DFT results

| Crystal | Case | Method | Remark | Work function [eV] |
|---|---|---|---|---|
| Ge4Se3Te | Ga-for-Ge substitution (GaGe) (next to 2 Se and 1 Te) in a sheet, substitution level 1/16 | WC | doubtful | 4.5 |